Calculated properties

1. rubidium selenide Rb$_2$Se$_2$ [P-62m, no. 189]: r2SCAN n$_o$ 1.715, n (E ∥ c) 1.997